Simulation summary

Compound & Symmetry & experiment & Theory & Result \\
\hline
Ca2AsF & Pmmn & - & PET-MAD-S 1.6 (machine-learned potential) & ΔEf -2.4 eV atom⁻¹ \\
Zr2InC & R3m & Zr2InC (P63/mmc): density = 7.1 g/cm³ & r²SCAN & ρ 6.974 g/cc; average distance from each atom to its closest neighbor 2.520 Å; unit cell dimension a 3.353 Å; cell parameter along the c axis 22.69 Å; average nearest-neighbor distance at the 3-coordinate Zr site 2.300 Å \\